Calculated properties

| Compound | System | Theory | Remark | Result |
|---|---|---|---|---|
| AbC AcB-stacked antiparallel bilayer SnS2 | under -4% biaxial strain, stacking listed bottom to top, anions in uppercase | optB86b-vdW | not checked against measurements | valence band edge referenced to the upper vacuum level -6.487 eV; CB edge position vs. top vacuum level -5.270 eV |
| reaction TiI4* + SiCl3* → TiI3* + SiCl3I* on Si-terminated C49-TiSi2(021) (axes a < c < b) | - | rev-vdW-DF2 | close to its periodic image, so may depend on the cell's size; further bonds break past the saddle | Ti–I distance in the transition state, breaking bond 3.08 Å; length of the forming I-Si bond in the transition state 2.66 Å; ν‡ (magnitude of the imaginary frequency, fixed slab) 68 cm^-1; Bader charge on the adsorbate in the transition state (net) -0.75 e; ZPE correction to the forward barrier -0.03 eV |
| CH3C(O)O(ads) → CH2C(O)O(ads) + H(ads) on the Mo(111) surface | - | RPBE//rev-vdW-DF2 | not checked against measurements | ΔE_r (each adsorbed species calculated separately) -0.12 eV |
| elementary step SiCl3OC(CH3)(CHC(CH3)(O))* → SiCl2OC(CH3)(CHC(CH3)(O))* + Cl* over the Ni/Si-terminated NiSi(111) slab | - | harmonic transition-state theory on optB88-vdW//rev-vdW-DF2 | the same calculation in rev-vdW-DF2 missed its lab check on barriers; the surface itself rearranges; the saddle is mainly another motion than the bond's breaking | 300 °C reverse rate constant per site at unit coverages, log10(k/s⁻¹) -8.6 |